{"compound": "AlBP2", "space_group": "R3m", "system": "in the unit cell of AlBAs2", "method": "r2SCAN", "polycrystalline shear modulus in the Voigt-Reuss-Hill approximation [GPa]": 61.27, "Young's modulus (Voigt–Reuss–Hill average) [GPa]": 138.4, "c11 [GPa]": 135.1, "c12 [GPa]": 23.90, "c13 [GPa]": 14.17}
{"compound": "MgZrNi", "space_group": "P-62m", "method": "MS0", "atomic volume [Å³ per atom]": 17.1}
{"compound": "K2HfPoO6", "space_group": "Fm-3m", "method": "PBEsol", "calculated lowest direct bandgap [eV]": 0.598}
{"compound": "CdInAsS", "space_group": "R3m", "method": "PBEsol", "polycrystalline shear modulus in the Voigt-Reuss-Hill approximation [GPa]": 22.25, "Young's modulus (Voigt–Reuss–Hill average) [GPa]": 59.12, "c11 [GPa]": 93.89, "c12 [GPa]": 42.77, "c13 [GPa]": 36.35, "c33 [GPa]": 98.82}